Calculated properties

| Crystal | Space group | System | Method | Remark | Result |
|---|---|---|---|---|---|
| conversion of adsorbed NH3 and adsorbed oxygen into adsorbed NH2 and adsorbed OH on Rh(100) | - | - | RPBE//rev-vdW-DF2 | the barrier may be too low, as DFT didn't follow the whole path | activation barrier with respect to the separately adsorbed reactants 0.50 eV |
| dangling bond on a Ge atom back-bonded to three O atoms near the interface between nitrided GeO2 and Ge(001) | - | 5.1 Å into the amorphous GeO2 from interface 1, total charge 0, reaction: Ge• + HCl → Ge-Cl + H | RPBE | one path at one site in one model; the released atom ends up bonded, not free; not checked against measurements | EIS relative to neutral DB + HCl(g) 1.10 eV; ETS relative to neutral DB + HCl(g) 2.09 eV; formation energy of the final state from the neutral dangling bond and gas-phase HCl 0.99 eV |
| Ta5N6 | P63/mcm | La migration by the interstitial mechanism | DFT (r2SCAN) | - | Bader charge on La in the most stable configuration 1.58 e; magnetic moment of the lanthanum atom in the minimum-energy configuration 0 Bohr magnetons; relaxation volume Ω_rel of the lowest-energy state 20.8 Å^3; shortest La–N interatomic distance in the most stable configuration 2.36 Å |
| fluorinated anatase TiO2(001), with 4.7 terminal F per nm², after adsorbing 0.8 HF per nm² | - | 1.28 nm² cell | r2SCAN+rVV10 | a rebuilt layer, which a real surface needn't reach; from a provisional projection | initial-state average ICOHP of the back bonds to O left unbroken, for surface Ti that gains 1 added F neighbors -4.55 eV; avg. ICOHP (Ti–O back bonds, intact), after modification, surface Ti bound to 1 added F -4.38 eV |
| (100) LiF | - | ligand transfer F* + Zn(C2H5)2 → C2H5* + ZnF(C2H5), which hands C2H5 to a top Li atom (originally bonded to 5 F), 1.18 nm² surface cell | rev-vdW-DF2//r2SCAN+rVV10 | not checked against measurements | adsorption energy of the unreacted molecule (negative = exothermic) -0.33 eV; net reaction energy including product desorption, relative to the separated reactants 2.52 eV |
| Si self-diffusion along the Σ3 (112)[1-10] symmetric tilt grain boundary in diamond-cubic Si | - | q = 0 | DD-PBE0 | not checked against measurements | migration activation energy of Si monovacancies along [1-10] 1.06 eV; migration activation energy of Si monovacancies along [11-1] 1.48 eV; Si self-interstitial Em ∥ [1-10] 0.39 eV; Si self-interstitial Em ∥ [11-1] 1.35 eV |
| reaction Ti(CH3CH(CH3)O)* → Ti(CH3C(CH3)O)* + H* on Si/Ti-terminated Ti5Si3(0001) | - | - | harmonic transition-state theory on RPBE//rev-vdW-DF2 | the program warned about an electronic state | base-10 logarithm of the forward reaction rate constant in s⁻¹ at 200 °C 7.8; base-10 logarithm of the forward reaction rate constant in s⁻¹ at 300 °C 8.7; base-10 logarithm of the forward reaction rate constant in s⁻¹ at 400 °C 9.3; log10 kb (s⁻¹ per site, unit coverages) at 300 °C 3.8 |
| dissociation of adsorbed CH3CH2CH into adsorbed CH3CH2C and H on Mo/Si-terminated tetragonal MoSi2(110) | - | - | rev-vdW-DF2 | - | length of the breaking C-H bond in the transition state 1.59 Å; magnitude of the imaginary frequency at the transition state in the rigid-slab approximation 816 cm^-1; transition-state net Bader charge of the adsorbate -1.54 e; ZPE correction to Ea,fwd -0.11 eV |
| CuBe | Pm-3m | in tension along [111], other stresses relaxed | DFT (r2SCAN) | past the first instability in r2SCAN | separation of the copper–beryllium neighbours most extended by the load at 12.5% applied tensile strain 2.603 Å; separation of the copper–beryllium neighbours most extended by the load at 15% applied tensile strain 2.661 Å; separation of the copper–beryllium neighbours most extended by the load at 17.5% applied tensile strain 2.719 Å; separation of the copper–beryllium neighbours most extended by the load at 20% applied tensile strain 2.777 Å; separation of the copper–beryllium neighbours most extended by the load at 22.5% applied tensile strain 2.834 Å; separation of the copper–beryllium neighbours most extended by the load at 25% applied tensile strain 2.892 Å |
| 4H-SiC | - | Sc atom occupying a Si lattice site complexed with a Be atom occupying a Si lattice site (Sc(Si)–Be(Si)), 4H polytype, charge 0, spin 1/2, on the quasi-cubic site of Si and the quasi-cubic site of Si, about C1 symmetry, nucleus: C with 4 Si at 1.87 to 1.89 Å, 3.62 Å from the atom with the most spin | DD-PBE0 on HSE06 geometries | - | isotropic ¹³C hyperfine coupling constant 9.25 MHz; axial component b of the carbon-13 hyperfine tensor (A∥ = a + 2b) 2.95 MHz; spin-up minus spin-down electron count in the atom's Voronoi cell 0.027 electrons |
| surface reaction CH3CH2OH(ads) + Cl(ads) → CH3CH2O(ads) + HCl(ads) on Ru(0001) bearing 5.9 preadsorbed Cl per nm² | - | surface cell area 1.02 nm² | r2SCAN+rVV10//rev-vdW-DF2 | the same calculation in rev-vdW-DF2 missed its lab check on clean surfaces' barriers | activation barrier with respect to the separately adsorbed reactants 1.80 eV; activation energy of the reverse reaction from the separately adsorbed products 0.76 eV; change in transition-state energy from the clean surface, with both energies relative to the gas 0.48 eV |
| indium gallium oxide (amorphous, 1 In per 1 Ga) | - | O atom (bonded to 2 In and 2 Ga at 1.94 to 2.21 Å) (the higher in coupling of 2 such), non-defective cell, melt-quench realization 8 | LAK on r2SCAN geometries | such values missed their lab check; a learned potential made the glass | NQCC C_Q for ¹⁷O 2.67 MHz |